DFT results

| crystal | system | method | shortest bond from adsorbate C to surface Y [Å] | largest change in Ru-C bond length on adsorption [Å] | largest change in C-C bond length on adsorption [Å] |
|---|---|---|---|---|---|
| Ru(EtCp)2 adsorbed on hydroxylated bixbyite Y2O3(111), with 3.1 bridging OH per nm² | adsorbed without dissociation, 0.52/nm² | r²SCAN+rVV10 | 3.07 | -0.014 | 0.010 |